{"compound": "bare Ta(110)", "system": "ordered monolayer of the alkyne C14H26 (R-C≡CH → RCC* + ½ H2, R = dodecyl), 4.35 molecules per nm², 1 per cell", "method": "rev-vdW-DF2", "remark": "this kind of calculation missed its lab check; such tilts were far too large", "angle between the chain axis and the surface normal [deg]": 36}
{"compound": "bare Pt(111) substrate", "system": "ordered monolayer of the carboxylic acid C12H22O2 (R-COOH → RCOO* + ½ H2, R = undec-10-enyl), molecular coverage 5 nm⁻², 1 per periodic cell", "method": "rev-vdW-DF2", "remark": "this kind of calculation missed its lab check; such tilts were far too large", "angle between the chain axis and the surface normal [deg]": 30}
{"compound": "bare Ag(111) substrate", "system": "ordered monolayer of the carboxylic acid C13H10O2 (R-COOH → RCOO* + ½ H2, R = biphenyl-4-yl), molecular coverage 3.47 nm⁻², 1 per periodic cell", "method": "rev-vdW-DF2", "remark": "this kind of calculation missed its lab check; such tilts were far too large", "angle between the chain axis and the surface normal [deg]": 43}
{"compound": "bare Rh(111) substrate", "system": "ordered monolayer of the alcohol C8H18O (R-OH → RO* + ½ H2, R = octyl), molecular coverage 5.36 nm⁻², 1 per periodic cell", "method": "rev-vdW-DF2", "remark": "this kind of calculation missed its lab check; such tilts were far too large", "angle between the chain axis and the surface normal [deg]": 14}
{"compound": "bare Al(111)", "system": "ordered monolayer of the alkyne C20H38 (R-C≡CH → RCC* + ½ H2, R = octadecyl), 4.84 molecules per nm², 1 per cell", "method": "rev-vdW-DF2", "remark": "this kind of calculation missed its lab check; such tilts were far too large", "angle between the chain axis and the surface normal [deg]": 35}